Simulation summary

r2SCAN+rVV10 run on NaLiZn2P2 (P-3m1) finished: formation energy from the elements = -0.5 eV per atom
DFT-r2SCAN run on Cs2(N3)Cl (I4/mmm, tetragonal) finished: formation energy from the elements = -0.9 eV per atom
r2SCAN+rVV10 run on Cs2SnI2Cl2 (Fmm2, orthorhombic) finished: formation energy from the elements = -1.6 eV per atom
DFT-r2SCAN run on Li3IrAl2 (P4/mmm, tetragonal) finished: formation energy from the elements = -0.4 eV per atom
DFT-PBE run on Rb2PbGeBr6 (Pc, monoclinic) finished: formation energy from the elements = -1.2 eV per atom
DFT-r2SCAN run on Sc2V3Si4 (P4_12_12, tetragonal) finished: formation energy from the elements = -0.8 eV per atom
DFT-PBEsol run on Sr2PdTiO6 (C2/m, monoclinic) finished: formation energy from the elements = -2.4 eV per atom
DFT-r2SCAN run on orthorhombic scandium(III) molybdate finished: formation energy from the elements = -2.7 eV per atom
DFT-r2SCAN run on V2Mn3Si2 (Immm, orthorhombic), non-spin-polarized finished: formation energy from the elements = -0.1 eV per atom
DFT-PBE run on Ni2PdGa2 (P3m1, trigonal) finished: formation energy from the elements = -0.4 eV per atom
DFT-r2SCAN run on KHoTi2O6 (Pm, monoclinic), non-spin-polarized finished: formation energy from the elements = -3.3 eV per atom
DFT-r2SCAN run on Na2Sb(AsF6)F6 (P-3, trigonal) finished: formation energy from the elements = -2.7 eV per atom
DFT-PBEsol run on NaSbS2 (sodium metathioantimonite) (R-3m, rhombohedral) finished: formation energy from the elements = -0.7 eV per atom
DFT-HSE06 run on Ba2HfO4 (I4/mmm, tetragonal) finished: formation energy from the elements = -3.2 eV per atom
DFT-PBE run on Sc3P (Pnma) finished: formation energy from the elements = -0.8 eV per atom
DFT-r2SCAN run on chalcopyrite ZnGeAs2 (I-42d) finished: formation energy from the elements = -0.2 eV per atom [experimental value: formation enthalpy -73.2 kJ/mol]